| Formula | Symmetry | Case | Functional | Remark | Result |
|---|---|---|---|---|---|
| IrSbP(010) surface | P21/c | film thickness 12.3 Å | PBEsol | - | E_surf 1.53 J/m2 |
| Zr-Au-Sn compound Zr6AuSn2 | P31m | neutral Sn-on-Zr antisite (4-fold site), 27-atom simulation cell, with respect to the elemental phases | rMS-RPBEl | doubtful: it includes the strain energy of another functional's geometry | E_f 0.07 eV |